Calculated properties

With transition-state theory on ωB97M-V//r2SCAN+rVV10, we obtain for the reaction O-[C6H15Si]* + HfCp(NMe2)3 → O-Hf(C5H5)(NMe2)2* + [C6H15Si]NMe2 (HfCp(NMe2)3 = (cyclopentadienyl)tris(dimethylamido)hafnium) at a full inhibitor layer of butyl(dimethylamino)dimethylsilane (bound by SiMe2(nBu)(NMe2) + H* → SiC6H15* + C2H7N; 2.1 per nm²) on a-SiO2 with a surface OH coverage of 4.1 per nm² (1.45 nm² cell, gas at 10 Pa) (remark: not checked against measurements; a higher saddle may lie on the way; a spectator ligand has slipped on or left its metal; from a constrained structure, not a true saddle; one patch of a glass that a learned potential made; the separated products may be too high; the slab has a lower form; with estimated vibrations) a log10(r_net / s⁻¹) per site at 150 °C, competing reactions neglected of -29.5, a log10(r_net / s⁻¹) per site at 250 °C, competing reactions neglected of -24.7 and a log10(r_net / s⁻¹) per site at 350 °C, competing reactions neglected of -21.4.
Calculations on CF3I adsorbed on the hydroxylated α-Al2O3 (0001) surface (15.3 bridging OH nm⁻²) (coverage 0.73 per nm², intact) with HSE06-D3//r2SCAN+rVV10 (remark: not checked against measurements) yield an adsorption energy, negative when adsorption is favourable of -0.64 eV.
Calculations on tellurium-alloyed rutile TiO2 containing 4 Te in place of Ti per 8 formula units (one quasi-random cell, stress-free, space group P1, the ideal rutile cell's axes a ≤ b) with DFT-LDA (remark: not checked against measurements; functionals give different forms of the rutile cell; the cell is polar, so this may be a frozen ferroelectric's response; undoped rutile TiO2 comes out much too soft; includes local shifts around the defects) yield an ionic polarisation using formal charges of 22.5 μC cm⁻².
Calculations on the reaction SiH3Cl* → SiH3* + Cl* on Si-terminated tetragonal MoSi2(112) precovered with 12.1 O per nm² (1.24 nm² cell) with harmonic transition-state theory on RPBE//rev-vdW-DF2 (remark: the layer has a lower arrangement that the search missed; the surface itself rearranges; may include a further rebuilding of the surface) yield a decadic logarithm of the reactive sticking coefficient at 300 °C in the absence of blocking by the layer of -17.0.
Calculations on the H-transfer step from adsorbed CHOH to the Rh(111) surface, CHOH* → HCO* + H* with optB88-vdW//rev-vdW-DF2 (remark: not checked against measurements) yield a reaction energy with each species adsorbed separately of -0.49 eV.
With PBEsol on HSE06 geometries, we obtain for P at the O position (PO) in beta-Ga2O3 (space group C2/m) (charge +2, spin 1/2, on the O site with 3 Ga at a mean 1.91 Å, about C1 symmetry, nucleus: O with 3 Ga at 1.82 to 1.92 Å, 3.07 Å from the atom with the most spin) (remark: this charge is never the stable one) a ¹⁷O isotropic hyperfine coupling constant of -11.3 MHz, an electron–nuclear dipolar coupling constant T for ¹⁷O (A∥ = A_iso + 2T) of -5.72 MHz, a nuclear quadrupole coupling constant of ¹⁷O of 6.49 MHz and an atomic spin population (Voronoi partitioning) of 0.036 electrons.
With hybrid DFT (HSE06), we obtain for Mg on Ga's site in ZnInGaO4 (space group R3m) (ordered model, charge -1) an on-site force constant of Mg along the softest direction of 11.7 eV/Å², an on-site force constant of Mg along the intermediate principal axis of 13.5 eV/Å² and an on-site force constant of Mg along the stiffest direction of 13.5 eV/Å².
With LAK + Boltzmann transport with a constant relaxation time, we obtain for hexagonal CaCuBi (space group P63/mmc) (r2SCAN structure) (remark: the same calculation in r2SCAN missed its lab check on Hall coefficients for a constant mean free path; without dispersion, so weakly bound layers or chains may lie too far apart; its Fermi surface is small, so slight doping could change this greatly; it has a gap, or nearly one, in some functional, so may be no metal; the mean Hall coefficient's sign depends on the scattering that is assumed; so anisotropic that a polycrystal's value can lie far from the mean) an ordinary low-field Hall coefficient R_H for B ∥ a at 295 K (negative for electrons) of 950 ×10⁻¹⁰ m³/C, an ordinary Hall resistivity per unit field ρ_H/B at 295 K for weak B along c (negative for electron-like conduction) of 2980 ×10⁻¹⁰ m³/C and a direction-averaged ordinary low-field Hall coefficient R_H at 295 K (negative for electrons) of 1630 ×10⁻¹⁰ m³/C.
With ωB97M-V/SMD//B3LYP-D4, we obtain for the first transition state in the aqueous cleavage of the Ge-Si bond of GeH2(OH)-SiH3 (a cluster model of SiGe) by HF2⁻ (3 further explicit waters, etchant at 1 mol/L, direct path with no adduct; at this point: Ge-F forms and Ge-Si breaks) a Ge-Si Wiberg bond order (bond to the leaving group) of 0.18, an IAO charge on the central Ge atom of 1.18 e, an IAO charge on the leaving Si of -0.26 e and a Ge-F Wiberg bond order (forming bond) of 0.54.
Calculations on Si on N's site next to a vacancy of N in beta-Si3N4 (space group P63/m) (on the N site with 3 Si neighbours at a mean 1.73 Å and the N site with 3 Si neighbours at a mean 1.74 Å, net spin 1 μB at charge +1 and 0 μB at charge 0, in a metastable form at charge 0) with hybrid DFT (HSE06) (remark: such values missed their lab check) yield a free-to-bound emission linewidth at 0 K (electron capture in charge state +1) of 0.59 eV and a FWHM at 0 K of the luminescence from hole capture by a centre of charge 0 of 0.58 eV.
With optB88-vdW//r2SCAN+rVV10, we obtain for the reaction [C2H5S]* + HfCl4 → Cl* + [C2H5S]HfCl3* at a full inhibitor layer of ethanethiol (bound by EtSH → C2H5S* + ½ H2; 6.1 per nm²), less one molecule per cell, on bare W(110) surface (1.48 nm² cell) (remark: not checked against measurements) a final-state energy with products adsorbed, relative to reactants at infinite separation of -1.02 eV.
With PBE0-D3(BJ)//ωB97X-D3(BJ), we obtain for the removal of one bromine atom from an isolated SiOClBr molecule to leave SiOCl (remark: not checked against measurements) a dissociation energy at 0 K of 3.57 eV.